First-principles data

With r2SCAN on HSE06 geometries, we obtain for Be on Ga's site next to In on Ga's site in wurtzite GaN (space group P63mc) (charge 0, spin 1/2, about C1 symmetry, nucleus: Ga with 4 N at 1.93 to 1.96 Å, 1.94 Å from the atom with the most spin) a quadrupole coupling eQVzz/h of ⁶⁹Ga of 13.8 MHz and a net spin on the atom (in its Voronoi cell) of -0.006 electrons.
With PBEsol on HSE06 geometries, we obtain for hafnium substituting for gallium neighboring an oxygen self-interstitial in β-Ga₂O₃ (space group C2/m, monoclinic) (charge 0, spin 1/2, on the Ga site with 6 O at a mean 2.00 Å, about C1 symmetry, nucleus: Ga with 6 O at 1.86 to 2.19 Å, 3.34 Å from the atom with the most spin) (remark: this charge is never the stable one) a quadrupole coupling eQVzz/h of ⁶⁹Ga of -24.3 MHz and a net spin on the atom (in its Voronoi cell) of -0.001 electrons.